compound	space group	method	remark	mixing energy relative to BeZnSi2As4 and BeZnGe2As4 in the C2 structure [meV atom⁻¹]
Be3Zn3Si5GeAs12	P1	DFT-HSE06	doubtful: it includes the strain energy of another functional's geometry	-0.110